{"formula": "As2 Nb1 Si2 Ti1", "sg": "P4mm, no. 99", "case": "Mo atom occupying a Ti lattice site, substitution level 1/4", "xc": "DFT-HSE06", "density of states within about 0.4 eV of the Fermi energy [states/eV per atom]": 0.216}
{"formula": "InAlPSb", "sg": "P3m1", "case": "Bi substituting for Sb, 11.1% Bi", "xc": "r²SCAN+rVV10", "density of states within about 0.4 eV of the Fermi energy [states/eV per atom]": 0.075}